Simulation summary

[r²SCAN+D3(BJ)+SOC] trigonal Zr2VS2Se4 [P3m1]: DOS near E_F (about ±0.2 eV) = 0.248 states/eV per atom, max. atomic spin moment m_s = 1.483 Bohr magnetons, highest atom-resolved orbital moment m_L in absolute value = 0.029 Bohr magnetons
[LDA+U] VClBr3 [Pmn21], at 1 GPa: DOS near E_F (about ±0.2 eV) = 0.808 states/eV per atom, spin polarization P close to the Fermi level = 100 %, max. atomic spin moment m_s = 1.253 Bohr magnetons
[DFT (r2SCAN)] cubic Ta3Te [Pm-3n]: DOS near E_F (about ±0.2 eV) = 0.488 states/eV per atom
[TASK] rhombohedral SrNiAuCd [R3m], ε_biax = +4.5% in the (11-20) plane: DOS near E_F (about ±0.2 eV) = 0.380 states/eV per atom, mean Fermi velocity ⟨v_F⟩ = 5.963 10⁵ m/s
[r²SCAN+SOC] orthorhombic Sr2Mg2PdPtSi4 [C222], ε_biax = +2.25% in the (100) plane: DOS near E_F (about ±0.2 eV) = 0.308 states/eV per atom, strain energy per atom = 10.41 meV per atom, average of the two in-plane principal stresses (tension taken as positive) = 3.680 GPa
[r²SCAN-L] tetragonal ScNb2Mn3 [P4/mmm], 4 GPa (remark: doubtful: the cells may be in different spin or electronic states, so their differences needn't come from the stated change): DOS near E_F (about ±0.2 eV) = 1.220 states/eV per atom, spin polarization P close to the Fermi level = -22.86 %, max. atomic spin moment m_s = 2.376 Bohr magnetons
[rev-vdW-DF2] orthorhombic V2TaSn [Cmcm], ε_biax = -1.5% in the (001) plane: DOS near E_F (about ±0.2 eV) = 0.901 states/eV per atom
[OFR2] tetragonal ZrAuGa2 [P4/mmm]: DOS near E_F (about ±0.2 eV) = 0.357 states/eV per atom, mean Fermi velocity ⟨v_F⟩ = 6.443 10⁵ m/s
[DFT (PBEsol)] orthorhombic NiCu2Sn [Amm2]: DOS near E_F (about ±0.2 eV) = 0.438 states/eV per atom, isotropic shear modulus μ (Hill approximation) = 51.78 GPa, VRH-averaged elastic modulus E = 139.3 GPa, ν_VRH = 0.345, polycrystalline longitudinal sound velocity = 4.797 km s⁻¹, polycrystalline shear wave velocity = 2.332 km s⁻¹
[DFT (LDA)] hexagonal ScAgGa [P-6m2], uniaxial strain ε = -0.75% along [1-100]: DOS near E_F (about ±0.2 eV) = 0.720 states/eV per atom, mean Fermi velocity ⟨v_F⟩ = 4.294 10⁵ m/s, strain energy per atom = 0.534 meV per atom, σ_uniaxial (tensile > 0) = -1.326 GPa
[DFT (PBEsol)] SnGe5Si2 [Cmm2], +4.5% biaxial strain in the (001) plane, other dimensions held: DOS near E_F (about ±0.2 eV) = 0.051 states/eV per atom, strain energy per atom = 42.01 meV per atom, average of the two in-plane principal stresses (tension taken as positive) = 5.737 GPa
[DFT (r2SCAN)] Rh2CdHg3 [Cmmm], -3% uniaxial strain along [010]: DOS near E_F (about ±0.2 eV) = 0.360 states/eV per atom, strain energy per atom = 4.052 meV per atom, σ_uniaxial (tensile > 0) = -2.229 GPa
[LDA (VWN)] tetragonal Mg3Ru2Ag [P4/mmm]: DOS near E_F (about ±0.2 eV) = 1.013 states/eV per atom, spin polarization P close to the Fermi level = 1.11 %, max. atomic spin moment m_s = 0.428 Bohr magnetons
[DFT (LDA)] trigonal Ga3Pt2 [P-3m1]: DOS near E_F (about ±0.2 eV) = 0.230 states/eV per atom
[r²SCAN+rVV10] trigonal ReSeTe [P3m1]: DOS near E_F (about ±0.2 eV) = 0.680 states/eV per atom, mean Fermi velocity ⟨v_F⟩ = 3.821 10⁵ m/s
[DFT (PBEsol)] rhombohedral Ba2PdLi [R3m], in the Ba2NiLi lattice: DOS near E_F (about ±0.2 eV) = 0.952 states/eV per atom, mean Fermi velocity ⟨v_F⟩ = 2.689 10⁵ m/s
[mBEEF] cubic ScZrRuIr [F-43m]: DOS near E_F (about ±0.2 eV) = 0.258 states/eV per atom
[DFT (r2SCAN)] rhombohedral TaNb3C3 [R3m]: DOS near E_F (about ±0.2 eV) = 0.284 states/eV per atom
[rev-vdW-DF2] Cd2Sn2SeTe3 [R3m]: DOS near E_F (about ±0.2 eV) = 0.142 states/eV per atom
[r²SCAN+rVV10] ZnGeAs2 [R3m]: DOS near E_F (about ±0.2 eV) = 0.125 states/eV per atom, relative energy vs. the I-42d polymorph = 71.78 meV per atom
[hybrid DFT (HSE06)] orthorhombic RbIn2 [Imma]: DOS near E_F (about ±0.2 eV) = 0.595 states/eV per atom, isotropic shear modulus μ (Hill approximation) = 9.81 GPa, VRH-averaged elastic modulus E = 25.38 GPa, ν_VRH = 0.293, polycrystalline longitudinal sound velocity = 2.575 km s⁻¹, polycrystalline shear wave velocity = 1.392 km s⁻¹
[DFT (r2SCAN)] hexagonal Sr3ZnMg3Si2 [P-62m]: DOS near E_F (about ±0.2 eV) = 0.715 states/eV per atom
[DFT (PBEsol)] tetragonal LaYSbN2 [I4mm]: DOS near E_F (about ±0.2 eV) = 0.701 states/eV per atom, direction-averaged Drude plasma frequency = 3.475 eV, free-carrier plasma energy in the ab plane = 3.878 eV, ω_p ∥ c = 2.480 eV, orientation-averaged ρλ product = 17.01 10⁻¹⁶ Ω m², resistivity–mean free path product in the basal plane = 13.63 10⁻¹⁶ Ω m²
[WC] Rh2Sn3Pb [Fmm2]: DOS near E_F (about ±0.2 eV) = 0.436 states/eV per atom